DFT results

| Formula | Symmetry | Case | Theory | γ_surf [J m-2] |
|---|---|---|---|---|
| Rb2CaZn2Se4 | C2/m, monoclinic | (010) facet, 8.2 Å thick film | HSE06 hybrid DFT | 0.48 |